Hf$_{0.5}$Zr$_{0.5}$O$_2$ (Pca2₁) doped with C at 3.12% of the cation sublattice, fully relaxed, single Zr$_{16}$Hf$_{15}$CO$_{64}$ SQS | DFT-HSE06 (remark: not checked against measurements) | VRH bulk modulus 203 GPa | shear modulus (Voigt–Reuss–Hill average) 105 GPa
tetragonal P42/nmc HfO$_2$ with N occupying 6.25% of anion sites and compensating V_O on 3.12% of O sites, fully relaxed Hf$_{32}$O$_{58}$N$_4$ supercell | r2SCAN+rVV10 (remark: not checked against measurements; the tetragonal cell is distorted, and is tetragonal only on average) | VRH bulk modulus 210 GPa | shear modulus (Voigt–Reuss–Hill average) 74 GPa
HfO$_2$ with the monoclinic P21/c structure, Yb acceptors on 12.5% of the cation sublattice, O-site vacancies (3.12%) providing charge compensation, fully relaxed, single Hf$_{28}$Yb$_4$O$_{62}$ SQS | r2SCAN+rVV10 (remark: not checked against measurements) | VRH bulk modulus 199 GPa | shear modulus (Voigt–Reuss–Hill average) 94 GPa
t-phase ZrO$_2$ (space group P42/nmc) with 6.25 cation% Te, fully relaxed, single Zr$_{30}$Te$_2$O$_{64}$ SQS | r2SCAN+rVV10 (remark: not checked against measurements) | VRH bulk modulus 165 GPa | shear modulus (Voigt–Reuss–Hill average) 67 GPa
monoclinic (P21/c) HfO2 with W on 6.25% of the cation sites and compensating vacancies on 3.12% of the cation sites, stress-free, one quasi-random Hf29W2O64 cell | r2SCAN+rVV10 (remark: not checked against measurements) | VRH bulk modulus 179 GPa | shear modulus (Voigt–Reuss–Hill average) 99 GPa
ZrO$_2$ (Pca2₁) doped with Sn at 6.25% of the cation sublattice, fully relaxed, single Zr$_{30}$Sn$_2$O$_{64}$ SQS | DFT-PBEsol (remark: not checked against measurements) | VRH bulk modulus 193 GPa | shear modulus (Voigt–Reuss–Hill average) 100 GPa
tetragonal (P42/nmc) ZrO2 with Ce on 18.8% of the cation sites, stress-free, one quasi-random Zr26Ce6O64 cell | r2SCAN+rVV10 (remark: not checked against measurements) | VRH bulk modulus 183 GPa | shear modulus (Voigt–Reuss–Hill average) 71 GPa
Mg,W-codoped polar orthorhombic ZrO$_2$ (Pca2₁) with 3.12% Mg and 3.12% W on the cation sites, fully relaxed, single Zr$_{30}$MgWO$_{64}$ SQS | r2SCAN+rVV10 (remark: not checked against measurements) | VRH bulk modulus 198 GPa | shear modulus (Voigt–Reuss–Hill average) 105 GPa
tetragonal (P42/nmc) Hf0.25Zr0.75O2 with uncompensated vacancies on 1.56% of the O sites, stress-free, one quasi-random Zr24Hf8O63 cell | r2SCAN+rVV10 (remark: not checked against measurements) | VRH bulk modulus 198 GPa | shear modulus (Voigt–Reuss–Hill average) 75 GPa
Dy-doped, O-deficient tetragonal HfO$_2$ (P42/nmc) with Dy on 18.8% of cation sites and compensating vacancies on 4.69% of O sites, fully relaxed, single Hf$_{26}$Dy$_6$O$_{61}$ SQS | r2SCAN+rVV10 (remark: not checked against measurements; the tetragonal cell is distorted, and is tetragonal only on average; nearer to cubic than to tetragonal) | VRH bulk modulus 213 GPa | shear modulus (Voigt–Reuss–Hill average) 81 GPa
monoclinic (P21/c) HfO2 with Y on 6.25% of the cation sites, compensating vacancies on 1.56% of the O sites and uncompensated vacancies on 1.56% of the O sites, stress-free, one quasi-random Hf30Y2O62 cell | r2SCAN+rVV10 (remark: not checked against measurements) | VRH bulk modulus 181 GPa | shear modulus (Voigt–Reuss–Hill average) 97 GPa
tetragonal (P42/nmc) HfO2 with Lu on 18.8% of the cation sites and compensating vacancies on 4.69% of the O sites, stress-free, one quasi-random Hf26Lu6O61 cell | r2SCAN+rVV10 (remark: not checked against measurements; the tetragonal cell is distorted, and is tetragonal only on average; nearer to cubic than to tetragonal) | VRH bulk modulus 216 GPa | shear modulus (Voigt–Reuss–Hill average) 84 GPa
Ca,Mo-codoped polar orthorhombic HfO$_2$ (Pca2₁) with 6.25% Ca and 6.25% Mo on the cation sites, fully relaxed, single Hf$_{28}$Ca$_2$Mo$_2$O$_{64}$ SQS | DFT-HSE06 (remark: not checked against measurements) | VRH bulk modulus 170 GPa | shear modulus (Voigt–Reuss–Hill average) 99 GPa
Tm-doped polar orthorhombic Hf$_{0.5}$Zr$_{0.5}$O$_2$ (Pca2₁) with Tm on 18.8% of cation sites and charge-compensating vacancies on 4.69% of O sites, fully relaxed, single Hf$_{13}$Zr$_{13}$Tm$_6$O$_{61}$ SQS | DFT (LDA) (remark: not checked against measurements; the polar phase is strongly distorted) | VRH bulk modulus 222 GPa | shear modulus (Voigt–Reuss–Hill average) 87 GPa
Bi-doped polar orthorhombic ZrO$_2$ (Pca2₁) with Bi on 6.25% of cation sites and charge-compensating vacancies on 1.56% of O sites, fully relaxed, single Zr$_{30}$Bi$_2$O$_{63}$ SQS | DFT-PBEsol (remark: not checked against measurements) | VRH bulk modulus 192 GPa | shear modulus (Voigt–Reuss–Hill average) 93 GPa
tetragonal P42/nmc ZrO$_2$ with Y and V substituting 3.12% and 3.12% of the cations, respectively, fully relaxed, single Zr$_{30}$YVO$_{64}$ SQS | r2SCAN+rVV10 (remark: not checked against measurements) | VRH bulk modulus 189 GPa | shear modulus (Voigt–Reuss–Hill average) 67 GPa
In-doped polar orthorhombic HfO$_2$ (Pca2₁) with In on 18.8% of cation sites and charge-compensating vacancies on 4.69% of O sites, fully relaxed, single Hf$_{26}$In$_6$O$_{61}$ SQS | r2SCAN+rVV10 (remark: not checked against measurements) | VRH bulk modulus 203 GPa | shear modulus (Voigt–Reuss–Hill average) 87 GPa
m-phase ZrO$_2$ (P21/c), Sc dopant at 6.25% of cation sites, O vacancies at 1.56% (charge-compensating) and 3.12% (uncompensated) of O sites, fully relaxed, single Zr$_{30}$Sc$_2$O$_{61}$ SQS | r2SCAN+rVV10 (remark: not checked against measurements) | VRH bulk modulus 182 GPa | shear modulus (Voigt–Reuss–Hill average) 86 GPa
Lu-doped, O-deficient tetragonal Hf$_{0.5}$Zr$_{0.5}$O$_2$ (P42/nmc) with Lu on 12.5% of cation sites and compensating vacancies on 3.12% of O sites, fully relaxed, single Hf$_{14}$Zr$_{14}$Lu$_4$O$_{62}$ SQS | r2SCAN+rVV10 (remark: not checked against measurements) | VRH bulk modulus 206 GPa | shear modulus (Voigt–Reuss–Hill average) 60 GPa
Hf$_{0.25}$Zr$_{0.75}$O$_2$ (Pca2₁) doped with Ge at 6.25% of the cation sublattice, fully relaxed, single Zr$_{23}$Hf$_7$Ge$_2$O$_{64}$ SQS | DFT-r2SCAN (remark: not checked against measurements) | VRH bulk modulus 184 GPa | shear modulus (Voigt–Reuss–Hill average) 89 GPa
Sc-doped polar orthorhombic Hf$_{0.25}$Zr$_{0.75}$O$_2$ (Pca2₁) with Sc on 6.25% of cation sites and charge-compensating vacancies on 1.56% of O sites, fully relaxed, single Zr$_{23}$Hf$_7$Sc$_2$O$_{63}$ SQS | r2SCAN+rVV10 (remark: not checked against measurements) | VRH bulk modulus 213 GPa | shear modulus (Voigt–Reuss–Hill average) 105 GPa
Hf$_{0.5}$Zr$_{0.5}$O$_2$:Si (polar orthorhombic, Pca2_1) with Si on 3.12% of cation sites and 1.56% of O sites vacant, the vacancies uncompensated, fully relaxed, single Zr$_{16}$Hf$_{15}$SiO$_{63}$ SQS | DFT-PBEsol (remark: not checked against measurements) | VRH bulk modulus 195 GPa | shear modulus (Voigt–Reuss–Hill average) 101 GPa
Si,Ce-codoped polar orthorhombic HfO$_2$ (Pca2₁) with 6.25% Si and 6.25% Ce on the cation sites, fully relaxed, single Hf$_{28}$Si$_2$Ce$_2$O$_{64}$ SQS | r2SCAN+rVV10 (remark: not checked against measurements) | VRH bulk modulus 183 GPa | shear modulus (Voigt–Reuss–Hill average) 89 GPa
polar orthorhombic (Pca21) ZrO2 with In on 6.25% of the cation sites and Ta on 6.25% of the cation sites, stress-free, one quasi-random Zr28In2Ta2O64 cell | DFT-r2SCAN (remark: not checked against measurements) | VRH bulk modulus 196 GPa | shear modulus (Voigt–Reuss–Hill average) 103 GPa
HfO$_2$:Sn (polar orthorhombic, Pca2_1) with Sn on 6.25% of cation sites and 1.56% of O sites vacant, the vacancies uncompensated, fully relaxed, single Hf$_{30}$Sn$_2$O$_{63}$ SQS | DFT-r2SCAN (remark: not checked against measurements) | VRH bulk modulus 198 GPa | shear modulus (Voigt–Reuss–Hill average) 109 GPa
polar orthorhombic (Pca21) ZrO2 with Sn on 18.8% of the cation sites, stress-free, one quasi-random Zr26Sn6O64 cell | r2SCAN+rVV10 (remark: not checked against measurements; uncertain, as one strain is very soft) | VRH bulk modulus 142 GPa | shear modulus (Voigt–Reuss–Hill average) 94 GPa
polar orthorhombic (Pca21) ZrO2 with V on 12.5% of the cation sites and N on 6.25% of the anion sites, stress-free, one quasi-random Zr28V4O60N4 cell | r2SCAN+rVV10 (remark: not checked against measurements; the polar phase is strongly distorted; a more distorted form of the stress-free polar phase is lower) | VRH bulk modulus 185 GPa | shear modulus (Voigt–Reuss–Hill average) 77 GPa
monoclinic ZrO$_2$ of space group P21/c doped with Gd (3.12% of cation sites) and Sc (3.12% of cation sites), compensated by vacancies on 1.56% of O sites, fully relaxed, single Zr$_{30}$GdScO$_{63}$ SQS | r2SCAN+rVV10 (remark: not checked against measurements) | VRH bulk modulus 169 GPa | shear modulus (Voigt–Reuss–Hill average) 90 GPa
polar orthorhombic (Pca21) HfO$_2$ with 50% Zr on the cation sites, the dopants filling adjacent cation planes in turn, normal to the b axis, fully relaxed Hf$_{16}$Zr$_{16}$O$_{64}$ supercell | DFT-r2SCAN (remark: not checked against measurements) | VRH bulk modulus 214 GPa | shear modulus (Voigt–Reuss–Hill average) 113 GPa
tetragonal P42/nmc Hf$_{0.5}$Zr$_{0.5}$O$_2$ with Lu and Ta substituting 6.25% and 6.25% of the cations, respectively, fully relaxed, single Hf$_{14}$Zr$_{14}$Lu$_2$Ta$_2$O$_{64}$ SQS | r2SCAN+rVV10 (remark: not checked against measurements) | VRH bulk modulus 184 GPa | shear modulus (Voigt–Reuss–Hill average) 59 GPa
tetragonal HfO$_2$ in P42/nmc with La at 6.25% of the cation sites, compensating O vacancies at 1.56% and non-compensating O vacancies at 1.56% of the O sites, fully relaxed, single Hf$_{30}$La$_2$O$_{62}$ SQS | r2SCAN+rVV10 (remark: not checked against measurements; the tetragonal cell is distorted, and is tetragonal only on average) | VRH bulk modulus 208 GPa | shear modulus (Voigt–Reuss–Hill average) 75 GPa
tetragonal (P42/nmc) ZrO2 with Sc on 6.25% of the cation sites and compensating vacancies on 1.56% of the O sites, stress-free, one quasi-random Zr30Sc2O63 cell | r2SCAN+rVV10 (remark: not checked against measurements) | VRH bulk modulus 191 GPa | shear modulus (Voigt–Reuss–Hill average) 75 GPa